Computed values

At the DD-RSH-CAM level, a substitutional B impurity at the N site ($\mathrm{B_{N}}$) in orthorhombic Si$_{2}$CN$_{4}$ in Aea2, orthorhombic (Wyckoff 8b site, 1-fold coordinated by C, mean neighbour distance 1.21 Å) shows a d$_{min}$(B–C), q = -1 of 1.36 Å, an off-centre displacement of the B atom at charge -1 of 0.15 Å, a d$_{min}$(B–C), q = -2 of 1.39 Å and an off-centre displacement of the B atom at charge -2 of 0.63 Å.